Formula & Space group & Case & Method & Remark & Result \\
\hline
SrCaAu₂Zn & Imm2 & +1% uniaxial strain along [001] & PET-MAD-S 1.6 (machine-learned potential) & - & frequency of the lowest Γ-point optical mode (negative values denote imaginary frequencies) 52.04 cm^-1 \\
TiTaPd₂Si₂ & Amm2 & - & PBEsol & without LO-TO splitting & highest Γ-point phonon frequency 336 cm^-1 \\